Computed values

Formula & Symmetry & Functional & Hole mass (harmonic mean over directions) [m_e] & Highest zone-centre vibration of the computed cell [cm⁻¹] & Energy of mixing from RbIBr2 and RbICl2 in the R-3m structure [meV/atom] \\
\hline
Rb2I2Br3Cl & R3m & r2SCAN & 1.365 & 226.0 & 2.847 \\